Simulation summary

| Compound | Case | Functional | Remark | Smallest bond length d(Si–Cl) [Å] | Longest Si–Cl bond [Å] | Shortest Si–O_surf bond distance [Å] | Longest Si–O bond length to the surface [Å] | Vertical position with respect to the top non-H surface atom prior to adsorption [Å] |
|---|---|---|---|---|---|---|---|---|
| hydroxylated monoclinic HfO2(-111), with 2.3 terminal OH, 2.3 bridging OH and 2.3 H2O per nm² | Si atom (in Cl3Si; bonded to 3 Cl, and to 2 O of the surface) of reacted SiCl4 (split into Cl3Si (on Hf and O) and Cl (with no bond to the surface)), coverage 0.76 per nm² | r²SCAN+rVV10 | other products may be lower | 2.12 | 2.20 | 1.63 | 1.79 | 0.2 |